When kalsilite KAlSiO4 [P31c] is calculated with HSE06@PBE, the calculated E_g is 6.32 eV.

We ran DFT-PBEsol on a sheet of copper(I) bromide (CuBr) and found that its conduction band minimum below the vacuum level is 3.76 eV.

We ran DFT-PBE on SmFe2Zn [Pnma] and found that its unit cell dimension a is 7.517 Å, its lattice constant b is 6.587 Å and its unit-cell parameter c is 5.718 Å.

When SmGd [P6_3/mmc] is calculated with DFT (LDA) (remark: doubtful), the mean Fermi velocity ⟨v_F⟩ is 1.223 10⁵ m/s.

We ran HSE06@PBE on InGa2AlP4 [Pm] (+1.5% (010) biaxial strain, out-of-plane dimension fixed) and found that its calculated minimum direct energy gap is 1.632 eV.

When Nb2P5 [Pnma] (ε_biax = -0.5% in the (001) plane) is calculated with DFT-PBE, the atomic volume is 15.9 Å³ per atom.

In the lab, CsPbF3 (Pm-3m) shows a density of 6 g/cm³. We ran DFT-PBE on CsPbF3 [I4/mcm] and found that its density is 5.697 g/cc, its nearest-neighbor distance averaged over all atoms is 2.602 Å, its unit cell dimension a is 6.854 Å, its unit-cell parameter c is 9.856 Å and its minimum distance from Pb to any other atom is 2.464 Å.

We ran DFT-PBE on MgLiBi [F-43m] and found that its E_f is -0.26 eV atom⁻¹.

When KAg2PS4 [I-42m] is calculated with DFT (LDA), the second-order elastic constant C11 is 92.77 GPa, the second-order elastic constant C12 is 65.10 GPa, the second-order elastic constant C13 is 43.48 GPa, the second-order elastic constant C33 is 43.11 GPa and the second-order elastic constant C44 is -13.69 GPa.

When Li4ScNbN4 [P2/m] is calculated with DFT-PBE, the CBM effective mass is 0.59 m₀.

When CHfSiO6 [P1] (+3% biaxial strain in the (100) plane) is calculated with SCAN, the calculated minimum direct energy gap is 5.143 eV.

We ran HSE06@PBE on Li2TaNbO6 [R-3] and found that its calculated E_g is 4.72 eV.

We ran PET-OMat-S+D3(BJ) (machine-learned potential) on diamond (carbon) (ε_biax = +2% in the (110) plane) and found that its lowest Γ-point phonon frequency excluding acoustic modes (imaginary reported as negative) is 1193 cm⁻¹.

We ran HSE06@PBE on InAl2As2Sb [Imm2] (in the GaAl2As2Sb lattice) and found that its calculated minimum direct energy gap is 1.209 eV.

We ran DFT-PBEsol on AuLaO2 [P6_3/mmc] and found that its E_f is -2.23 eV atom⁻¹.

We ran DFT-PBEsol on a sheet of WMoSe3Te and found that its unit cell dimension a is 3.322 Å, its lattice constant b is 5.747 Å, its nearest-neighbor distance averaged over all atoms is 2.549 Å and its thickness excluding van der Waals radii is 3.544 Å.